Calculated properties

InAl7N8 [Cm], Er-for-In substitution, ordered phase of the alloy
functional: r2SCAN with HSE06 band edges
highest stable charge q: 1 e
lowest value of q among the stable charge states: 0.00 e

tetragonal BaTiO3 [P4mm], interstitial Ru
functional: r2SCAN with HSE06 band edges
remark: the perfect host is probably unstable at 0 K; a further charge may be stable; a lower state may be missing
highest stable charge q: 4 e
lowest value of q among the stable charge states: 0.00 e

alpha-germanium(II) telluride, chlorine at the tellurium position (Cl_Te)
functional: r2SCAN+rVV10 with HSE06 band edges
remark: this method missed its lab check
highest stable charge q: 1 e
lowest value of q among the stable charge states: 0.00 e

wurtzite AlN [P63mc], interstitial Cr
functional: DD-RSH-CAM
remark: a lower state may be missing; this method missed its lab check
highest stable charge q: 3 e
lowest value of q among the stable charge states: -2 e

zinc-blende gallium monophosphide, germanium at the phosphorus position (Ge_P)
functional: HSE06
remark: a charge may not be stable; not checked against measurements
highest stable charge q: 1 e

rhombohedral YOF [R-3m], interstitial Cu
functional: HSE06
remark: a lower state may be missing; the carriers may be the host's own; a charge may not be stable; this method missed its lab check
highest stable charge q: 3 e

cubic zinc monoselenide, titanium at the zinc position (Ti_Zn)
functional: r2SCAN with HSE06 band edges
remark: this method missed its lab check
highest stable charge q: 2 e
lowest value of q among the stable charge states: 0.00 e

2H-WSe2 [P63/mmc], Nb on W's site
functional: DD-RSH-CAM
remark: this method missed its lab check
highest stable charge q: 0.00 e
lowest value of q among the stable charge states: -1 e

As2Se3 (diarsenic triselenide) [C2/m, monoclinic], tin at the arsenic position (Sn_As), 4i lattice site, nearest-neighbour shell of 6 Se atoms, mean separation 2.68 Å
functional: HSE06
remark: a further charge may be stable; this method missed its lab check
highest stable charge q: 1 e
lowest value of q among the stable charge states: -1 e

B4 zinc monoxide, gallium at the zinc position (Ga_Zn)
functional: DD-RSH-CAM
remark: a further charge may be stable; this method missed its lab check
highest stable charge q: 1 e
lowest value of q among the stable charge states: 0.00 e

rock-salt magnesium monoxide, carbon at the oxygen position (C_O)
functional: DD-RSH-CAM
remark: the carriers may be the host's own; a charge may not be stable; a further charge may be stable
highest stable charge q: 6 e

GeSi3 [P-4m2], interstitial Mg, an ordered alloy
functional: HSE06
remark: a lower state may be missing; a further charge may be stable; this method missed its lab check
highest stable charge q: 2 e
lowest value of q among the stable charge states: 0.00 e